First-principles data

| formula | case | method | remark | result |
|---|---|---|---|---|
| Nb(110) whose terrace holds 0.8 Cl atoms per nm² | etch step *NbCl2 + *Cl → NbCl3(g) (the Nb is an adatom, and takes Cl from the terrace), simulation cell with a 1.23 nm² cross-section parallel to the surface | RPBE//r2SCAN+rVV10 | not checked against measurements; a higher saddle may lie on the way; the open-shell product is less sure; the saddle may be that of another motion | overall barrier (largest rise from any state to a later one, desorption included) 3.84 eV |
| amorphous InGaZnO4 | O atom (bonded to 2 Ga and 1 Zn; 3.32 Å from the defect) at interstitial H (charge +1; as a hydroxyl; nearest metals In at 2.5 Å, Ga at 2.6 Å, Ga at 2.7 Å, Zn at 2.7 Å and In at 3.0 Å) | DFT-r2SCAN | not checked against measurements; a learned potential made the glass; without the cell's charged background, about 0.2 eV higher per unit of positive charge; with the core hole its sign may differ | initial-state O 1s binding-energy shift (relative to its element's mean in the defect-free film) -0.39 eV; initial-state O 1s binding-energy shift (relative to the same atom without the defect) 0.42 eV |
| uncovered (0001) face of cobalt | surface Co atom (bonded to 9 Co, and to O of the adsorbate; 0.2 Å above the adsorbate-free surface's top heavy atom) beside intact adsorbed EtOH, surface coverage 1.19 nm⁻² | RPBE ΔSCF on r2SCAN+rVV10 geometries | its calibration, in a metal, may not carry over; about the mean of a spin-split line | core-level Co 2p3/2 binding energy (from the Fermi level, calibrated to one measured line) 778.15 eV |
| surface reaction NH(ads) → H(ads) + N(ads) on Si-terminated NbSi2(10-12) | - | rev-vdW-DF2 | not checked against measurements; the surface itself rearranges | reaction energy (each species adsorbed separately) 0.18 eV |
| gas-phase insertion reaction of SiHCl with SiH(CH3)3 giving CH3Si(CH3)2SiH2Cl | - | ωB97M-V//ωB97X-D3(BJ) | - | Eckart tunneling factor at the highest transition state (100 °C) 1; Eckart tunneling factor at the highest transition state (200 °C) 1; Eckart tunneling factor at the highest transition state (300 °C) 1; Eckart tunneling factor at the highest transition state (400 °C) 1 |
| beta-silicon nitride | diffusion of interstitial O, path: the lowest for long-range travel along one line, charge -2 | DFT-r2SCAN | a rival form or path lies close; not checked against measurements | lowest principal value of the saddle's elastic dipole less the ground state's orientation average (positive if it expands the crystal) -8.7 eV; middle principal value of the saddle's elastic dipole less the ground state's orientation average (positive if it expands the crystal) -3.1 eV; highest principal value of the saddle's elastic dipole less the ground state's orientation average (positive if it expands the crystal) 1.9 eV |
| the aqueous conversion of [MoO2(C3H3O4)(OH)(H2O)] (distorted octahedral, singlet, ligand bound by 2 carboxyl O, protonated at carboxyl O) to [MoO2(C3H3O4)(OH)(H2O)2] (octahedral, singlet, ligand bound by 1 carboxyl O, protonated at carboxyl O) | balanced by liquid water; ligand, in any protonation state: malonate | ωB97M-V/SMD//B3LYP-D4 with no outer waters | not checked against measurements | standard Gibbs energy change at 25 °C 3.3 kJ/mol |
| reaction SF2(g) + e⁻ → SF⁺(g) + F(g) + 2e⁻ | - | PBE0-D3(BJ)//ωB97X-D3(BJ) | not checked against measurements | thermochemical threshold energy at 0 K 13.83 eV |
| clean (0001) facet of Ru | reaction MoO2Cl2 → MoOCl2* + O* at a full inhibitor layer of 3-hexyne (bound by hexyne → C6H9* + ½ H2; 3.2 per nm²), less one molecule per cell,, supercell area 1.57 nm², p_gas = 10 Pa | transition-state theory on rev-vdW-DF2//r2SCAN+rVV10 | not checked against measurements; from a constrained structure, not a true saddle; the product can fall back, so it assumes a further step that takes 1 s; with estimated vibrations | log10 of the net rate per site in s⁻¹, ignoring competing reactions (250 °C) -4.6; log10 of the net rate per site in s⁻¹, ignoring competing reactions (400 °C) -6.6; log10 of the net rate per site in s⁻¹, ignoring competing reactions (550 °C) -7.8 |
| O interstitial in amorphous In-Ga-O (In:Ga = 1:2) | peroxide site, bond lengths at q = 0: O(1)–Ga 1.95 Å, O(1)–In 2.18 Å, O(2)–In 2.14 and 2.15 Å | DFT-HSE06 | a learned potential made the glass; not checked against measurements, and a related check on crystals missed; a single hole may be bound too weakly; one site in one model; includes a lasting rearrangement of the glass | effective correlation energy U -1.34 eV |
| amorphous oxide of In and Ga in the atomic ratio 3:1 | Ga atom (bonded to 4 O; 2.46 Å from the defect) at interstitial H (charge -1; as a hydroxyl; nearest metals Ga at 2.5 Å, Ga at 2.5 Å, In at 2.5 Å, In at 2.6 Å and In at 2.7 Å) | DFT-r2SCAN | such values missed their lab check; a learned potential made the glass; metals trap two of the electrons, and in HSE06 such forms are almost never as stable as charge +1; the sign means little, as η is near 1 | quadrupole coupling C_Q of ⁷¹Ga -14.1 MHz; field-gradient asymmetry η 0.90 |
| antipolar orthorhombic (Pbca) ZrO2 with Mg on 3.12% of the cation sites and compensating vacancies on 1.56% of the O sites | clamped to the polar phase's (001) plane at -3% biaxial strain, in its own lowest orientation, one quasi-random Zr31MgO63 cell | DFT (LDA) | not checked against measurements | energy relative to the polar Pca21 film -82.5 meV per formula unit |
| one Pb atom on free-standing monolayer h-BN with a Stone-Wales defect | where it lands from above | r2SCAN+rVV10 | this method missed its lab check; the atom heals the defect | height above the sheet's mid-plane 2.19 Å |
| SiOCH, modeled as methylated amorphous SiO2 with 2.8 Si-CH3 and 1.4 OH per nm² | reaction C8H18O3P* + H2 → OctPO3H2 + H* at a full inhibitor layer of octylphosphonic acid (bound by OctPO3H2 + OH* → PC8H18O3* + H2O; 0.7 per nm²), supercell area 1.45 nm², p_gas = 10 Pa | transition-state theory on r2SCAN+rVV10 | this method missed its lab check on layers' densities and losses; crowded by its periodic images; one patch of a glass that a learned potential made; the slab may have a lower form | Arrhenius activation energy of the reaction from the adsorbed state (250 °C) 1.51 eV; log10 of the prefactor of the reaction from the adsorbed state in s⁻¹ (250 °C) 10.7; log10 of the rate constant of the reaction from the adsorbed state in s⁻¹ (250 °C) -3.9; log10 of the reverse rate constant in s⁻¹ (250 °C) 8.9; log10 of the reaction probability per collision (250 °C) -16.7 |
| SrSnO3 (defect pyrochlore) | at zero stress | DFT (LDA) | not checked against measurements; the defect-pyrochlore cell's phonons weren't tested | energy relative to the perovskite phase 1335.1 meV per formula unit |
| bulk SiGe (F-43m) in which 0.926% of the silicon sites are occupied by antimony (impurity density 2.2×10²⁰ cm⁻³) | ordered alloy, neutral dopants in a periodic supercell, undoped r2SCAN lattice parameters | DFT-r2SCAN | not checked against measurements | change from spin-orbit coupling in the Fermi level's depth in the band (undoped host with as many electrons in rigid bands) 0.001 eV |
| gas-phase reaction Si(NMe2)4 + HF → SiF(NMe2)3 + HNMe2 | - | transition-state theory on CCSD(T)//PBE0-D3(BJ) | not checked against measurements; the barrier from the reactants' complex may be much higher | log10 of the rate per molecule in s⁻¹ under 100 Pa of the co-reactant (200 °C) -1.9; log10 of the rate per molecule in s⁻¹ under 100 Pa of the co-reactant (300 °C) -1.2; log10 of the rate per molecule in s⁻¹ under 100 Pa of the co-reactant (400 °C) -0.6 |
| a-Al2O3 (7.2 OH/nm²) | inhibitor layer of CF3COOH (bound by CF3COOH + OH* → C2O2F3* + H2O), cell footprint 1.11 nm² | optB88-vdW//r2SCAN+rVV10 | r2SCAN+rVV10 missed its lab check on layers' densities and losses; one patch of a glass that a learned potential made; the slab has a lower form | saturation coverage (until sites run out or further molecules gain over 0.9 eV less than the first) 3.6 molecules per nm² |
| fluorinated monoclinic HfO2(-111) at a coverage of 18.3 F nm⁻² | one impact of a neutral 25 eV Ar atom, incident along the normal, aimed at a point 0.1 Å from the highest atom, which is F, on a line that passes 0.08 Å from F 1.8 Å above the top and 0.69 Å from Hf at the top, slab at 0 K, at the moment of the greatest force on the projectile | r2SCAN+rVV10 on r2SCAN geometries | not checked against measurements; one trajectory, not a mean | potential energy (relative to the slab at rest and the projectile far away) 11.96 eV |
| aqueous half-reaction [CrCl2(H2O)4]⁺ + e⁻ ⇌ [CrCl2(H2O)3] + H2O | - | PBE0-D3(BJ)/SMD//B3LYP-D4 with 12 explicit outer waters | the method's mean absolute error on like measurements is 0.19 V | standard reduction potential vs SHE -0.26 V |
| the reaction CN* → C* + N* on Al/Rh-terminated RhAl(110) | - | harmonic transition-state theory on rev-vdW-DF2 | this method missed its lab check on barriers | log10 of the forward rate constant in s⁻¹ (200 °C) -15.6; log10 of the forward rate constant in s⁻¹ (300 °C) -10.7; log10 of the forward rate constant in s⁻¹ (400 °C) -7.3; log10 of the backward rate constant in s⁻¹ (300 °C, per site at unit coverages) 2.9 |
| gas-phase ligand-exchange reaction Rh(CH2CHCH2)3 + Al(CH3)2Cl → Rh(CH2CHCH2)2Cl + Al(CH2CHCH2)(CH3)2 | - | PW6B95-D3(BJ)//ωB97X-D3(BJ) | not checked against measurements | transition-state enthalpy at 298 K (relative to the separated reactants, singlet path, step 1 of 2) 7.6 kJ/mol |
| cluster of 2 Ru atoms on Si(110) terminated by a single H on each top Si atom | lowest-energy motif found, surface reactions not excluded | r2SCAN+rVV10 | this method missed its lab check; it reacts with the surface, and a lower structure may well be missing | binding energy per atom against isolated adatoms (positive if bound) 0.55 eV; energy per atom relative to the bulk metal 1.63 eV; binding energy per atom against free atoms (positive if bound) 5.04 eV |
| system of two uncharged Zr atoms in free space | spin treatment: unrestricted, state: lowest found | scalar-relativistic LDA | unlike r2SCAN's | net number of unpaired spins (0.3 Å apart) 2; net number of unpaired spins (0.4 Å apart) 0.00; net number of unpaired spins (1.3 Å apart) 2; net number of unpaired spins (1.4 Å apart) 2; net number of unpaired spins (1.5 Å apart) 2; net number of unpaired spins (1.6 Å apart) 2 |
| bilayer of WSSe (Se-W-S from the bottom) on MoSSe (S-Mo-Se from the bottom) sliding from AbA BcB to AbA CaC stacking | stacking written from the bottom layer up, anion sites capitalized, lattice mismatch fully accommodated by strain | rev-vdW-DF2 | not checked against measurements | lattice constant 3.231 Å; change in the electrostatic potential step (vacuum above minus below) 79.0 mV; switchable 2D polarization (half the magnitude of the change in the vertical dipole per area) 0.350 pC/m |
| amorphous TiO2 with 4.1 OH per nm² | reaction MoO2Cl2 → MoO2Cl* + Cl*, 1.46 nm² cell | r2SCAN+rVV10 | one patch of a glass that a learned potential made | Bader charge of the reacting O atom at the transition state -1.19 e; Bader charge of the reacting Ti atom at the transition state 2.30 e; Bader charge of the reacting Mo atom at the transition state 2.63 e; Bader charge of the reacting Cl atom at the transition state -0.61 e |
| Ir/Ir via interface, fcc (001) on both sides, with 6.8 Cl atoms/nm² at the interface | stack order bottom → top, close-packed rows ∥ | DFT-r2SCAN | an idealized interface; a lower structure may exist | mean Bader charge of the interlayer's Cl atoms -0.36 e; shortest Cl-Ir distance 2.33 Å |
| slab model of the orthorhombic Pca21 ZrO2 (010) surface (free-standing, 6 cation layers) | polar axis along c, 1 O per surface replaced by 2 F each, per 27 Å² cell | r2SCAN+rVV10 | not checked against measurements | mean bond length in cation layer 1 (counted from the surface, mean of both faces) 2.087 Å; mean bond length in cation layer 2 (counted from the surface, mean of both faces) 2.147 Å; mean bond length in cation layer 3 (counted from the surface, mean of both faces) 2.151 Å |
| a-In–Ga–Zn–O with cation ratio In:Ga:Zn = 3:1:1 | Ga atom (bonded to 5 O; to 4 O without the defect; 3.50 Å from the defect) at interstitial H (charge -1; as a hydroxyl; nearest metals In at 2.7 Å, In at 2.8 Å, In at 2.9 Å, In at 3.0 Å and Zn at 3.1 Å) | HSE06 on r2SCAN geometries | such values missed their lab check; a learned potential made the glass; metals trap two of the electrons, and in HSE06 such forms are almost never as stable as charge +1; includes a lasting rearrangement of the glass | quadrupole coupling C_Q of ⁷¹Ga 21.4 MHz |
| MoO* on Si-precovered Mo(321), 16.2 Si nm⁻² | 1.11 nm² of surface per periodic cell | RPBE//rev-vdW-DF2 | the same calculation in rev-vdW-DF2 missed its lab check on clean surfaces | formation energy (against Mo(s), H2O(g) and H2(g)) -0.65 eV; change in adsorption energy from the clean surface (positive if weaker) 0.50 eV |
| NiCl2(10-14) | reaction Ni* + 2 Cl* + 2 NMe3(g) → Ni vacancy + NiCl2(NMe3)2(g) at a top Ni atom (originally bonded to 5 Cl), simulation cell with a 1.44 nm² cross-section parallel to the surface | ωB97M-V//r2SCAN+rVV10 | not checked against measurements | overall reaction energy per atom removed 0.75 eV |
| clean (001) face of TiSi2 in the C54 structure | C atom (bonded to 3 H and C) of intact adsorbed EtSH, surface coverage 0.64 nm⁻² | PBEsol ΔSCF on r2SCAN+rVV10 geometries | its lab check passed, but had no case like this; the thin slab distorts; the surface is metastable, as it has a lower form; the hole is probably overscreened in this small cell; a charge-transfer final state, so the main line may lie higher | core-level C 1s binding energy (from the Fermi level, calibrated to one measured line) 286.16 eV |